Q: What does HSE06 hybrid DFT give for the (100) face of PdSi3Sr [I4mm] (4.3 Å film) (remark: doubtful)?
A: The electron work function is 3.84 eV.

Q: What does HSE06 hybrid DFT give for the (11-20) face of Al4InP3Sb2 [R3m] (6.2 Å film)?
A: The VBM depth below vacuum is 5.56 eV.

Task: estimate the vdW-DF-cx result for ruthenium-site chromium (Cr(Ru)) (site 1 of 2) in O6PbRu2Sn [R3] (1 in 6) (remark: doubtful: it includes the strain energy of another functional's geometry).
Answer: substitution energy E_sub -2.02 eV

Q: What does PBEsol+DMFT give for BaCoFeP2 [I-4m2]?
A: The largest local d moment surviving at long times in the paramagnet is 0.165 Bohr magnetons and the highest instantaneous on-site magnetic moment of the d electrons is 1.717 Bohr magnetons.